{"compound": "SrO2", "space_group": "C2/c", "method": "AM05", "ΔEf [eV atom⁻¹]": -2.03, "experimental value": "SrO2 (I4/mmm): formation enthalpy -630.9 kJ/mol (298 K)"}
{"compound": "CuInSSe", "space_group": "No. 25", "system": "1/1 superlattice", "method": "DFT (PBEsol)", "bulk modulus B0 [GPa]": 70}
{"compound": "TaCo4Cu", "space_group": "F-43m", "method": "PBEsol+DMFT", "largest persistent d-electron local moment in the paramagnet [μB]": 0.408, "largest instantaneous d-shell moment m_inst [μB]": 1.492, "mass enhancement factor": 1.670}
{"compound": "Al2AsP", "space_group": "P-3m1", "system": "2 + 2 superlattice", "method": "PET-MAD-S 1.6 (machine-learned potential)", "bulk modulus B0 [GPa]": 96}
{"compound": "ordered GaAs0.5Sb0.5", "space_group": "No. 166", "method": "MACE-MPA-0 (machine-learned potential)", "ΔEf [eV atom⁻¹]": -0.02}
{"compound": "cubic lanthanum aluminum oxide", "method": "G0W0+BSE", "reflectivity at 589 nm [%]": 13.85, "index of refraction n for 589 nm light": 2.186, "experimental value": "LaAlO3 (phase not stated): refractive index 4.98 (at 299792 nm, at 1 THz)"}
{"compound": "RbKBa2P2", "space_group": "P-4m2", "system": "1 + 1 superlattice", "method": "DFT (PBEsol)", "bulk modulus B0 [GPa]": 26}
{"compound": "Co4GaInNb4", "space_group": "No. 83", "system": "1/1 superlattice", "method": "r2SCAN meta-GGA", "ΔEf [eV atom⁻¹]": -0.14}
{"compound": "LiNaNb2Se6", "space_group": "Amm2", "method": "DFT (PBEsol)", "mean atomic volume [A^3/atom]": 31.9}
{"compound": "HfN4RuTiZr", "space_group": "No. 10", "system": "1/1 superlattice", "method": "r2SCAN meta-GGA", "density [g/cc]": 9.156, "average nearest-neighbor distance ⟨dNN⟩ [angstrom]": 2.194, "lattice constant a [angstrom]": 5.204, "lattice parameter b [angstrom]": 3.209, "unit cell dimension c [angstrom]": 5.509, "β angle of the conventional unit cell [degrees]": 110.7}
{"compound": "AgCuFe2Pd4", "space_group": "No. 123", "system": "1/1 superlattice", "method": "WC", "density of states within about 0.4 eV of the Fermi energy [states/eV per atom]": 0.711, "spin polarization around the Fermi energy [%]": -47.42, "maximum spin magnetic moment on a single atom [μB]": 2.926, "magnetocrystalline anisotropy energy (positive for an easy axis) [meV per atom]": -0.004, "K_MCA (> 0 for an easy axis) [MJ/m³]": -0.041, "atomic orbital magnetic moment (most magnetic element) [μB]": 0.079}
{"compound": "Al5Cu", "space_group": "No. 123", "method": "PET-MAD-S 1.6 (machine-learned potential)", "mean atomic volume [A^3/atom]": 15.0}